Calculated properties

InGaZnO$_{4}$ with an amorphous structure, O atom (neighbours Ga at 1.81 Å (which has 4 O), Ga at 1.86 Å (4 O), In at 2.23 Å (6 O); 2.62 Å from the defect) at an O vacancy (charge +2; the missing O was bonded to 1 In, 1 Ga and 2 Zn; nearest metals Zn at 1.9 Å, Ga at 2.1 Å, Zn at 2.5 Å, In at 3.0 Å and Ga at 3.1 Å); LAK with a full core hole on r²SCAN geometries (remark: such values missed their lab check; a learned potential made the glass); shift of the onset of the O K-edge absorption (relative to the same atom without the defect): 0.15 eV; shift of the centroid of the O K-edge absorption (relative to the same atom without the defect): 0.10 eV
amorphous oxide with a metal composition of In:Ga:Zn = 1:2:1, O atom (of those within 4 Å) whose 1s level changes most at an O vacancy (charge 0); r²SCAN with half a core hole (remark: such values missed their lab check; a learned potential made the glass; some sites include a lasting rearrangement of the glass); shift of the onset of the O K-edge absorption (relative to the same atom without the defect, mean over 16 sites): -0.26 eV; shift of the onset of the O K-edge absorption (relative to the same atom without the defect, lowest of 16 sites): -0.72 eV; shift of the onset of the O K-edge absorption (relative to the same atom without the defect, highest of 16 sites): 0.16 eV; scatter (1σ) of the shift of the onset of the O K-edge absorption (over 16 sites): 0.27 eV; shift of the onset of the O K-edge absorption (relative to the same atom without the defect, mean over the 4 sites where it's bonded to 2 Ga and 1 Zn): -0.21 eV; shift of the onset of the O K-edge absorption (relative to the same atom without the defect, mean over the 4 sites where it's bonded to 1 In, 1 Ga and 1 Zn): -0.44 eV
amorphous In-Ga-Zn oxide (In:Ga:Zn = 4:1:1), O atom (neighbours Ga at 1.96 Å (which has 4 O), Zn at 2.01 Å (4 O), In at 2.05 Å (4 O); 1.81 Å from the defect) at an O vacancy (charge +2; the missing O was bonded to 3 In and 1 Ga; nearest metals Ga at 1.6 Å, In at 2.1 Å, In at 2.5 Å, In at 2.8 Å and In at 3.3 Å); r²SCAN with a full core hole (remark: such values missed their lab check; a learned potential made the glass); shift of the onset of the O K-edge absorption (relative to the same atom without the defect): -0.50 eV; shift of the centroid of the O K-edge absorption (relative to the same atom without the defect): -0.41 eV
amorphous oxide with a metal composition of In:Ga:Zn = 2:1:2, O atom (of a hydroxyl; neighbours In at 2.12 Å (which has 6 O), Zn at 2.15 Å (5 O), In at 2.34 Å (6 O); H at 1.005 Å; 1.0 Å from the defect) at interstitial H (charge +1; as a hydroxyl; nearest metals In at 2.5 Å, In at 2.7 Å, In at 2.8 Å, Zn at 2.8 Å and In at 2.9 Å); LAK with a full core hole on r²SCAN geometries (remark: such values missed their lab check; a learned potential made the glass; includes a lasting rearrangement of the glass); shift of the onset of the O K-edge absorption (relative to the same atom without the defect): 1.73 eV; shift of the centroid of the O K-edge absorption (relative to the same atom without the defect): 1.47 eV
amorphous indium gallium oxide with an atomic In:Ga ratio of 3:1, O atom (of a hydroxyl; neighbours Ga at 1.93 Å (which has 4 O), In at 2.23 Å (6 O); H at 0.980 Å; 0.98 Å from the defect) at interstitial H (charge +1; as a hydroxyl; nearest metals Ga at 2.5 Å, In at 2.7 Å, Ga at 2.9 Å, Ga at 3.2 Å and In at 3.2 Å); LAK with a full core hole on r²SCAN geometries (remark: such values missed their lab check; a learned potential made the glass); shift of the onset of the O K-edge absorption (relative to the same atom without the defect): 2.28 eV; shift of the centroid of the O K-edge absorption (relative to the same atom without the defect): 0.90 eV
amorphous oxide with a metal composition of In:Ga:Zn = 3:1:2, O atom (of a hydroxyl; neighbours Zn at 1.94 Å (which has 4 O), Zn at 2.11 Å (4 O), In at 2.30 Å (6 O); H at 0.975 Å; 0.98 Å from the defect) at interstitial H (charge +1; as a hydroxyl; nearest metals Zn at 2.3 Å, Zn at 2.5 Å, Zn at 2.5 Å, In at 2.6 Å and In at 2.7 Å); r²SCAN with a full core hole (remark: such values missed their lab check; a learned potential made the glass); shift of the onset of the O K-edge absorption (relative to the same atom without the defect): 1.93 eV; shift of the centroid of the O K-edge absorption (relative to the same atom without the defect): 0.96 eV
amorphous oxide with a metal composition of In:Ga:Zn = 5:1:3, O atom (neighbours Ga at 1.85 Å (which has 4 O), Zn at 1.97 Å (4 O), In at 2.11 Å (5 O), Zn at 2.46 Å (3 O); 3.19 Å from the defect) at an O vacancy (charge 0; the missing O was bonded to 2 In and 2 Zn; nearest metals Zn at 1.7 Å, Zn at 1.8 Å, In at 2.4 Å, In at 2.7 Å and Zn at 2.7 Å); r²SCAN with a full core hole (remark: such values missed their lab check; a learned potential made the glass); shift of the onset of the O K-edge absorption (relative to the same atom without the defect): -0.41 eV; shift of the centroid of the O K-edge absorption (relative to the same atom without the defect): 0.02 eV
amorphous In-Ga oxide (In:Ga = 1:1), O atom (neighbours In at 2.09 Å (which has 5 O), In at 2.09 Å (5 O), In at 2.15 Å (6 O); 2.42 Å from the defect) at an O vacancy (charge +2; the missing O was bonded to 3 In and 1 Ga; nearest metals Ga at 2.0 Å, In at 2.3 Å, In at 2.5 Å, In at 2.7 Å and In at 3.3 Å); LAK with a full core hole on r²SCAN geometries (remark: such values missed their lab check; a learned potential made the glass); shift of the onset of the O K-edge absorption (relative to the same atom without the defect): -0.30 eV; shift of the centroid of the O K-edge absorption (relative to the same atom without the defect): -0.21 eV
amorphous In-Zn oxide (In:Zn = 1:3), O atom (neighbours Zn at 1.95 Å (which has 4 O), Zn at 2.01 Å (4 O), Zn at 2.01 Å (3 O), In at 2.08 Å (5 O); 2.77 Å from the defect) at an O vacancy (charge 0; the missing O was bonded to 1 In and 3 Zn; nearest metals Zn at 1.6 Å, Zn at 1.8 Å, In at 1.9 Å, Zn at 3.1 Å and Zn at 3.2 Å); r²SCAN with a full core hole (remark: such values missed their lab check; a learned potential made the glass; it may ionize in a larger cell); shift of the onset of the O K-edge absorption (relative to the same atom without the defect): -0.08 eV; shift of the centroid of the O K-edge absorption (relative to the same atom without the defect): 0.02 eV
amorphous indium zinc oxide with an atomic In:Zn ratio of 1:1, O atom (of a hydroxyl; neighbours Zn at 2.04 Å (which has 4 O), Zn at 2.05 Å (4 O), In at 2.24 Å (6 O); H at 0.970 Å; 0.97 Å from the defect) at interstitial H (charge +1; as a hydroxyl; nearest metals Zn at 2.5 Å, Zn at 2.5 Å, In at 2.8 Å, In at 2.9 Å and In at 3.1 Å); r²SCAN with a full core hole (remark: such values missed their lab check; a learned potential made the glass); shift of the onset of the O K-edge absorption (relative to the same atom without the defect): 2.14 eV; shift of the centroid of the O K-edge absorption (relative to the same atom without the defect): 1.21 eV
amorphous In-Ga-Zn oxide (In:Ga:Zn = 1:1:2), O atom (of a hydroxyl; neighbours Zn at 1.98 Å (which has 4 O), In at 2.19 Å (5 O), In at 2.53 Å (6 O); H at 0.970 Å; 0.97 Å from the defect) at interstitial H (charge +1; as a hydroxyl; nearest metals Zn at 2.3 Å, In at 2.6 Å, In at 2.8 Å, Ga at 2.8 Å and Zn at 3.3 Å); LAK with a full core hole on r²SCAN geometries (remark: such values missed their lab check; a learned potential made the glass); shift of the onset of the O K-edge absorption (relative to the same atom without the defect): 2.30 eV; shift of the centroid of the O K-edge absorption (relative to the same atom without the defect): 0.81 eV
amorphous oxide with a metal composition of In:Ga:Zn = 4:2:3, O atom (neighbours Zn at 2.02 Å (which has 5 O), In at 2.09 Å (4 O), In at 2.32 Å (5 O), In at 2.33 Å (5 O); 2.53 Å from the defect) at an O vacancy (charge +2; the missing O was bonded to 1 In, 1 Ga and 1 Zn; nearest metals Zn at 2.1 Å, Ga at 2.4 Å, In at 2.5 Å, In at 3.0 Å and Zn at 3.0 Å); r²SCAN with a full core hole (remark: such values missed their lab check; a learned potential made the glass); shift of the onset of the O K-edge absorption (relative to the same atom without the defect): -0.89 eV; shift of the centroid of the O K-edge absorption (relative to the same atom without the defect): -0.19 eV
amorphous oxide with a metal composition of In:Ga:Zn = 1:3:6, O atom (of a hydroxyl; neighbours Zn at 1.94 Å (which has 4 O), Zn at 2.03 Å (5 O), Zn at 2.07 Å (4 O); H at 1.020 Å; 1.02 Å from the defect) at interstitial H (charge +1; as a hydroxyl; nearest metals Zn at 2.2 Å, Zn at 2.4 Å, Zn at 2.4 Å, Ga at 2.6 Å and Zn at 2.8 Å); LAK with a full core hole on r²SCAN geometries (remark: such values missed their lab check; a learned potential made the glass; includes a lasting rearrangement of the glass); shift of the onset of the O K-edge absorption (relative to the same atom without the defect): 2.16 eV; shift of the centroid of the O K-edge absorption (relative to the same atom without the defect): 1.13 eV
Ga$_{2}$O$_{3}$ with an amorphous structure, O atom (of a hydroxyl; neighbours Ga at 1.92 Å (which has 4 O), Ga at 1.93 Å (5 O); H at 0.968 Å; 0.97 Å from the defect) at interstitial H (charge +1; as a hydroxyl; nearest metals Ga at 2.5 Å, Ga at 2.6 Å, Ga at 2.9 Å, Ga at 3.0 Å and Ga at 3.3 Å); r²SCAN with half a core hole (remark: such values missed their lab check; a learned potential made the glass); shift of the onset of the O K-edge absorption (relative to the same atom without the defect): 2.21 eV; shift of the centroid of the O K-edge absorption (relative to the same atom without the defect): 1.18 eV
amorphous oxide with a metal composition of In:Ga:Zn = 5:1:6, O atom (neighbours Zn at 1.87 Å (which has 4 O), In at 2.03 Å (5 O), In at 2.14 Å (6 O); 2.9 Å from the defect) at an O vacancy (charge +2; the missing O was bonded to 2 In and 1 Ga; nearest metals In at 2.2 Å, Ga at 2.5 Å, Zn at 3.2 Å, Zn at 3.3 Å and In at 3.3 Å); LAK with a full core hole on r²SCAN geometries (remark: such values missed their lab check; a learned potential made the glass; includes a lasting rearrangement of the glass); shift of the onset of the O K-edge absorption (relative to the same atom without the defect): -0.46 eV; shift of the centroid of the O K-edge absorption (relative to the same atom without the defect): 0.12 eV
amorphous oxide with a metal composition of In:Ga:Zn = 2:1:1, O atom (of those within 4 Å) whose 1s level changes most at an O vacancy (charge 0); r²SCAN with half a core hole (remark: such values missed their lab check; a learned potential made the glass; some sites may ionize in a larger cell; some sites include a lasting rearrangement of the glass); shift of the onset of the O K-edge absorption (relative to the same atom without the defect, mean over 16 sites): -0.38 eV; shift of the onset of the O K-edge absorption (relative to the same atom without the defect, lowest of 16 sites): -1.35 eV; shift of the onset of the O K-edge absorption (relative to the same atom without the defect, highest of 16 sites): 0.21 eV; scatter (1σ) of the shift of the onset of the O K-edge absorption (over 16 sites): 0.37 eV; shift of the onset of the O K-edge absorption (relative to the same atom without the defect, mean over the 3 sites where it's bonded to 2 In and 1 Ga): -0.46 eV; shift of the onset of the O K-edge absorption (relative to the same atom without the defect, mean over the 4 sites where it's bonded to 2 In and 1 Zn): -0.75 eV
amorphous oxide with a metal composition of In:Ga:Zn = 10:1:1, O atom (neighbours In at 2.07 Å (which has 5 O), In at 2.12 Å (5 O), In at 2.16 Å (5 O); 2.6 Å from the defect) at an O vacancy (charge +2; the missing O was bonded to 3 In and 1 Zn; nearest metals Zn at 2.3 Å, In at 2.3 Å, In at 2.4 Å, In at 2.7 Å and Zn at 3.1 Å); r²SCAN with half a core hole (remark: such values missed their lab check; a learned potential made the glass); shift of the onset of the O K-edge absorption (relative to the same atom without the defect): -0.02 eV; shift of the centroid of the O K-edge absorption (relative to the same atom without the defect): 0.13 eV